## GdIr₂Si₂ (No. 139), (100) slab, 4.0 Å film
HSE results
remark: not the ground state
computed E_gap: 0.00 eV

## MoRu₄Co₃ (No. 35), Ru_Co⁰ center (site 2 of 2), 32-atom cell
mBEEF results
mean density of states in a window of roughly ±0.4 eV centred on EF: 0.905 states/eV per atom
degree of spin polarisation around EF: -6.20 %
total spin moment per cell: 12.36 μB
largest atomic spin magnetic moment: 1.448 μB

## In₂GaSe₂S (No. 156), P_Se center (site 2 of 4), 1 in 16
DFT-LDA results
remark: doubtful: the moment doesn't fit the electron count, so bands are partly filled on this k-mesh
computed energy gap between occupied and unoccupied states: 0.000 eV

## Hf5ZrFe8In2 (C2/m)
PET-OMat-S (machine-learned potential) results
bulk modulus: 159 GPa

## Zr₂TiSnTe₈ (No. 10), sheet, 2 layers
r²SCAN+D3(BJ) results
mean density of states in a window of roughly ±0.2 eV centred on EF: 0.261 states/eV per atom

## RhAs (No. 62), (100) slab, 5.6 Å film
GGA-PBEsol results
E_vac − EF: 5.01 eV

## SrHfO₃ (No. 167), Nb_Hf center, 1 in 6
HSE results
substitution energy: 3.12 eV

## WNi₉Sn₂ (No. 123), Cd_Sn center, 1 in 8
r²SCAN results
substitution energy: 0.42 eV